Simulation summary

Formula; Space group; Case; Method; γ_surf [J/m^2]
wurtzite MgSe; P63mc; (11-20) surface, 10.5 Å film; DFT-PBEsol; 0.47